formula & case & method & remark & quadrupole coupling C_Q of ¹¹⁵In [MHz] \\
\hline
amorphous InGaZnO4 (cooled at 3 K/ps) & In atom (bonded to 6 O; 4.00 Å from the defect) at an O vacancy (charge +2; the missing O was bonded to 2 In and 1 Ga; nearest metals In at 2.5 Å, In at 2.6 Å, Ga at 2.6 Å, Ga at 3.2 Å and Zn at 3.2 Å) & HSE06 on r2SCAN geometries & such values missed their lab check, which had only other elements; a learned potential made the glass & 261 \\